DFT results

HSE06 on r²SCAN+rVV10 geometries gives a 180° domain wall on the (010) plane of Pca2_1 ZrO2 (with the tetragonal pattern reversed and the polar layers in register, which is locally Pbca, strained across the polar axis by 0% along a and +1.5% along b) (remark: not checked against measurements) a domain-wall energy of 11.3 mJ/m².